Calculated properties

formula & space group & system & functional & remark & result \\
\hline
CdZn4S5 & P3m1 & F on S's site, site 1b at 1/3 2/3 0.18 & HSE06 & - & (+1/−1) level relative to the valence band maximum 1.51 eV; (+1/−1) level's depth below the conduction band minimum 1.05 eV \\
α-Al$_{2}$O$_{3}$ & - & C at the Al position adjacent to La at the Al position & HSE06 & C_Al–La_Al(-3) has rearranged away from the named sites & (−2/−3) level relative to the valence band maximum 6.33 eV; (−2/−3) level's depth below the conduction band minimum 1.78 eV \\
Sr$_{2}$P$_{6}$O$_{17}$ & P2$_{1}$ & Y at the Sr position, Wyckoff position 2a (0.19, 0, 0.38) & r²SCAN with HSE06 band edges & - & (+1/−1) level relative to the valence band maximum 4.92 eV; (+1/−1) level's depth below the conduction band minimum 2.57 eV \\
CdAg$_{2}$SiSe$_{4}$ & I$\bar{4}$2m & Ag vacancy & HSE06 & - & (0/−1) level relative to the valence band maximum 0.10 eV; (0/−1) level's depth below the conduction band minimum 1.30 eV \\